{"compound": "LiZnBO3", "space_group": "P-1", "system": "Si substituting for B (site 2 of 2), 1 in 8", "method": "HSE06", "calculated largest gap near E_F [eV]": 4.919, "calculated ε(lowest unoccupied) − ε(highest occupied) [eV]": 0.000}
{"compound": "zinc-blende AlP", "space_group": "F-43m", "system": "Pd substituting for Al, 1 in 27", "method": "HSE06+SOC", "remark": "doubtful", "calculated largest gap near E_F [eV]": 0.751, "calculated ε(lowest unoccupied) − ε(highest occupied) [eV]": 0.751, "net spin magnetisation per cell [μB]": 2.995, "maximum local spin moment [μB]": 0.820, "measured": "undoped AlP (zincblende, F-43m): band gap 2.45 eV (298 K, indirect)"}
{"compound": "rhombohedral Nb5Ta2", "space_group": "R-3m", "system": "(10-11) face, 7.9-Å-thick slab", "method": "r2SCAN+SOC", "near-Fermi-level density of states (DOS, window half-width ≈ 0.2 eV) [states/eV per atom]": 1.206}
{"compound": "Ga5Al3Sb8", "space_group": "Cm", "system": "Ge substituting for Al (site 2 of 3), 1 in 6", "method": "r²SCAN", "unit-cell parameter a [angstrom]": 15.13, "unit-cell parameter b [angstrom]": 8.735, "unit cell dimension c [angstrom]": 7.536, "mean dopant-site bond length (CN = 4) [angstrom]": 2.709, "relative change in volume per atom [%]": 0.809}
{"compound": "scheelite-type strontium molybdate", "system": "Sn on the Mo site, sublattice concentration 1/4", "method": "HSE12", "calculated ε(lowest unoccupied) − ε(highest occupied) [eV]": 2.813, "net spin magnetisation per cell [μB]": 2, "maximum local spin moment [μB]": 0.742}
{"compound": "cubic AlCuPtZr", "space_group": "F-43m", "system": "(110) face, 4.5-Å-thick slab", "method": "PBEsol", "near-Fermi-level density of states (DOS, window half-width ≈ 0.2 eV) [states/eV per atom]": 0.628}
{"compound": "BaTiN2", "space_group": "P4/nmm", "system": "neutral Ti vacancy, 32-atom cell, from the pure elements", "method": "r²SCAN", "formation energy [eV]": 10.54}
{"compound": "rhombohedral Sc2PBi", "space_group": "R-3m", "system": "neutral interstitial O atom, 28-site supercell, all Δμ = 0 relative to the elemental phases", "method": "HSE06", "remark": "doubtful: it includes the strain energy of another functional's geometry", "formation energy [eV]": -1.46}